According to PBEsol, Eu2Pd4AsP3 in Amm2 has a V/N of 17.1 A^3/atom. According to PBEsol, Ti4GeC2P in P-6m2 (lattice fixed to that of Hf4GeC2P) (remark: doubtful: the average over energy may be far from the value at the Fermi level itself, and can even change the other way) has an electronic DOS in a window of about ±0.2 eV centered on the Fermi energy of 0.425 states/eV per atom.